First-principles data

near-interfacial Cl_i defect in an a-SiO₂/a-InGaZnO₄ stack (0.1 Å from interface 2 in a-InGaZnO₄, bonded to 1 O for q = +1 and to 1 In + 1 Si for q = -1) was studied in HISS (remark: one site in one model; shallow levels aren't counted), where its stable charge state q at E_F = E_V (amorphous InGaZnO₄) equals 1 e and its stable charge q with the Fermi energy at the amorphous InGaZnO₄ conduction-band edge equals -1 e.